Bis(ethylbenzene)molybdenum adsorbed on a full inhibitor layer of ethanol (bound by EtOH + OH* → C2H5O* + H2O; 5.4 per nm²), less one molecule per cell, on non-crystalline Al2O3 with 7.2 surface OH groups per square nanometer (A = 1.11 nm² per cell) was studied in transition-state theory on rev-vdW-DF2//r2SCAN+rVV10 (remark: not checked against measurements; crowded by its periodic images; one patch of a glass that a learned potential made; the slab has a lower form; with estimated vibrations), where its Arrhenius desorption activation energy of the intact molecule at 250 °C equals 0.73 eV, its log10 of the rate coefficient for molecular desorption in s⁻¹ at 150 °C equals 9.8, its log10 of the rate coefficient for molecular desorption in s⁻¹ at 250 °C equals 11.4 and its log10 of the rate coefficient for molecular desorption in s⁻¹ at 350 °C equals 12.6.
Bis(acetylacetonato)dioxomolybdenum adsorbed on a full inhibitor layer of acetic acid (bound by AcOH + NH2* → C2H3O2* + NH3; 4.3 per nm²), less one molecule per cell, on NH2/NH-terminated amorphous Si3N4 (4.3 NH2/nm², 4.3 NH/nm²) (A = 1.16 nm² per cell) was studied in transition-state theory on HSE06-D3(BJ)//r2SCAN+rVV10 (remark: not checked against measurements; crowded by its periodic images; one patch of a glass that a learned potential made; the slab has a lower form; with estimated vibrations), where its Arrhenius desorption activation energy of the intact molecule at 250 °C equals 1.03 eV, its log10 of the rate coefficient for molecular desorption in s⁻¹ at 150 °C equals 6.3, its log10 of the rate coefficient for molecular desorption in s⁻¹ at 250 °C equals 8.7 and its log10 of the rate coefficient for molecular desorption in s⁻¹ at 350 °C equals 10.2.
Chlorotrimethylsilane adsorbed on non-crystalline HfO2 with 6.7 surface OH groups per square nanometer (A = 1.19 nm² per cell) was studied in transition-state theory on HSE06-D3(BJ)//r2SCAN+rVV10 (remark: not checked against measurements; one patch of a glass that a learned potential made), where its Arrhenius desorption activation energy of the intact molecule at 250 °C equals 0.92 eV, its log10 of the rate coefficient for molecular desorption in s⁻¹ at 150 °C equals 5.3, its log10 of the rate coefficient for molecular desorption in s⁻¹ at 250 °C equals 7.4, its log10 of the rate coefficient for molecular desorption in s⁻¹ at 350 °C equals 8.9 and its log10 of the rate coefficient for molecular desorption in s⁻¹ at 450 °C equals 9.8.
Within transition-state theory on r2SCAN+rVV10, bis(cyclopentadienyl)ruthenium adsorbed on a full inhibitor layer of bis(dimethylamino)dimethylsilane (bound by SiMe2(NMe2)2 → SiC6H17N2* + ½ H2; 1.9 per nm²) on pristine Ru(0001) (A = 1.57 nm² per cell) (remark: not checked against measurements; with estimated vibrations) is found to have an Arrhenius desorption activation energy of the intact molecule at 250 °C of 0.67 eV, a log10 of the pre-exponential factor for molecular desorption in s⁻¹ at 250 °C of 16.3, a log10 of the rate coefficient for molecular desorption in s⁻¹ at 150 °C of 8.3, a log10 of the rate coefficient for molecular desorption in s⁻¹ at 250 °C of 9.9 and a log10 of the rate coefficient for molecular desorption in s⁻¹ at 350 °C of 10.9.
WOCl4 adsorbed on a full inhibitor layer of butanethiol (bound by BuSH → C4H9* + S* + ½ H2; 2.7 per nm²) on pristine W(110) (A = 1.48 nm² per cell) was studied in transition-state theory on optB88-vdW//r2SCAN+rVV10 (remark: not checked against measurements; each molecule is taken to wait as the bound ion; the adsorbed precursor is ionized, so this holds only at about one per cell; with estimated vibrations), where its Arrhenius desorption activation energy of the intact molecule at 400 °C equals 1.45 eV, its log10 of the rate coefficient for molecular desorption in s⁻¹ at 250 °C equals 2.7, its log10 of the rate coefficient for molecular desorption in s⁻¹ at 400 °C equals 5.8 and its log10 of the rate coefficient for molecular desorption in s⁻¹ at 550 °C equals 7.8.
RuO4 adsorbed on a full inhibitor layer of (dimethylamino)trimethylsilane (bound by SiMe3(NMe2) + H* → SiC3H9* + C2H7N; 2.8 per nm²) on non-crystalline SiO2 with 4.1 surface OH groups per square nanometer (A = 1.45 nm² per cell) was studied in transition-state theory on optB88-vdW//r2SCAN+rVV10 (remark: not checked against measurements; one patch of a glass that a learned potential made; the slab has a lower form; with estimated vibrations), where its Arrhenius desorption activation energy of the intact molecule at 250 °C equals 0.32 eV, its log10 of the rate coefficient for molecular desorption in s⁻¹ at 150 °C equals 11.6, its log10 of the rate coefficient for molecular desorption in s⁻¹ at 250 °C equals 12.3 and its log10 of the rate coefficient for molecular desorption in s⁻¹ at 350 °C equals 12.8.
Acetic acid adsorbed on pristine Cu(111) (A = 0.88 nm² per cell) was studied in transition-state theory on optB88-vdW//r2SCAN+rVV10 (remark: not checked against measurements), where its Arrhenius desorption activation energy of the intact molecule at 250 °C equals 0.44 eV, its log10 of the rate coefficient for molecular desorption in s⁻¹ at 150 °C equals 10.8, its log10 of the rate coefficient for molecular desorption in s⁻¹ at 250 °C equals 11.8, its log10 of the rate coefficient for molecular desorption in s⁻¹ at 350 °C equals 12.5 and its log10 of the rate coefficient for molecular desorption in s⁻¹ at 450 °C equals 12.9.
MoCl5 adsorbed on a full inhibitor layer of pivalic acid (bound by tBuCOOH → C5H9O2* + ½ H2; 3.9 per nm²), less one molecule per cell, on clean TiN(100) surface (A = 1.78 nm² per cell) was studied in transition-state theory on optB88-vdW//r2SCAN+rVV10 (remark: not checked against measurements; each molecule is taken to wait as the bound ion; the adsorbed precursor is ionized, so this holds only at about one per cell; with estimated vibrations), where its Arrhenius desorption activation energy of the intact molecule at 400 °C equals 1.40 eV, its log10 of the rate coefficient for molecular desorption in s⁻¹ at 250 °C equals 3.3, its log10 of the rate coefficient for molecular desorption in s⁻¹ at 400 °C equals 6.4 and its log10 of the rate coefficient for molecular desorption in s⁻¹ at 550 °C equals 8.3.